Computed values

CoSi2 (cobalt disilicide) in Fm-3m, Ar trapped at a vacancy of Co, Ar coordinated by 8 Si by DFT (r2SCAN) → minimum Ar-Si distance 2.74 Å, Ar–vacancy distance (vacancy on the nearest ideal Co site) 0.00 Å